Simulation summary

adsorbed AsH<sub>3</sub> on clean Pnma NiSi(010), with b the shortest cell edge, molecularly adsorbed at 0.89 per nm² by r²SCAN+rVV10 (remark: the thin slab distorts; the surface is metastable, as it has a lower form; at best metastable, as a reacted form is lower in r2SCAN+rVV10) -> shortest bond from adsorbate As to surface Ni 2.33 Å, largest change in As-H bond length on adsorption -0.009 Å